Calculated properties

Compound, Space group, Method, Result
BaCuVTe3, "Cmcm, #63", r2SCAN+rVV10, mean Bader basin volume (Ba) 27.3 Å³; mean Bader basin volume (Cu) 14.8 Å³; mean Bader basin volume (V) 12.8 Å³; mean Bader basin volume (Te) 36.7 Å³
Tm2Cu(SO4)2(TeO3)2, "P-1, #2", r2SCAN+U, mean Bader basin volume (Tm) 12.1 Å³; mean Bader basin volume (Cu) 8.8 Å³; mean Bader basin volume (Te) 17.7 Å³; mean Bader basin volume (S) 3.5 Å³; mean Bader basin volume (O) 14.1 Å³
YSc3S6, P21/m, r2SCAN, mean Bader basin volume (Y) 14.2 Å³; mean Bader basin volume (Sc) 10.2 Å³; mean Bader basin volume (S) 26.5 Å³
ordered In0.4Ga0.6, "R-3m, #166", r2SCAN, mean Bader basin volume (In) 24.8 Å³; mean Bader basin volume (Ga) 19.4 Å³
Sr3SnS4, "I4/mmm, #139", r2SCAN+rVV10, mean Bader basin volume (Sr) 18.6 Å³; mean Bader basin volume (Sn) 24.0 Å³; mean Bader basin volume (S) 33.1 Å³
La6Pt13In4, "Im-3m, #229", r2SCAN, mean Bader basin volume (La) 20.6 Å³; mean Bader basin volume (Pt) 22.7 Å³; mean Bader basin volume (In) 18.0 Å³
Mn2(TeO3)Br2, "P21/m, #11", r2SCAN+U+rVV10, mean Bader basin volume (Mn) 10.9 Å³; mean Bader basin volume (O) 13.9 Å³; mean Bader basin volume (Te) 20.1 Å³; mean Bader basin volume (Br) 33.1 Å³
Li2CrCl4, "C2/m, #12", r2SCAN+U, mean Bader basin volume (Li) 3.8 Å³; mean Bader basin volume (Cr) 11.4 Å³; mean Bader basin volume (Cl) 29.8 Å³
BaCuP, "P63/mmc, #194", r2SCAN, mean Bader basin volume (Ba) 25.9 Å³; mean Bader basin volume (Cu) 17.1 Å³; mean Bader basin volume (P) 26.9 Å³
Rb2ZnCl2F2, I4/mmm, r2SCAN, mean Bader basin volume (Rb) 24.2 Å³; mean Bader basin volume (Zn) 10.0 Å³; mean Bader basin volume (Cl) 31.9 Å³; mean Bader basin volume (F) 14.2 Å³
Ba3AuZn3, "C2/m, #12", r2SCAN, mean Bader basin volume (Ba) 32.5 Å³; mean Bader basin volume (Au) 31.6 Å³; mean Bader basin volume (Zn) 30.4 Å³
ZrSnS3, Pnma, r2SCAN+rVV10, mean Bader basin volume (Zr) 12.4 Å³; mean Bader basin volume (Sn) 24.4 Å³; mean Bader basin volume (S) 27.7 Å³